First-principles data

rutile titanium dioxide (P4₂/mnm, No. 136)
functional: DFT (PBE)
ΔE_f: -3.04 eV atom⁻¹
lab value: formation enthalpy = -945 kJ/mol (rutile, 298.15 K)

orthorhombic B2 Co1 Fe1 (Amm2, No. 38)
functional: SevenNet-l3i5 (machine-learned potential)
ΔE_f: -0.40 eV atom⁻¹

NaLiAl2Se4 (C2221)
functional: MACE-MPA-0 (machine-learned potential)
ΔE_f: -1.04 eV atom⁻¹

orthorhombic ordered SnS₀.₂₅Se₀.₃₇₅Te₀.₃₇₅ (Pmm2, No. 25)
functional: SevenNet-l3i5 (machine-learned potential)
ΔE_f: -0.35 eV atom⁻¹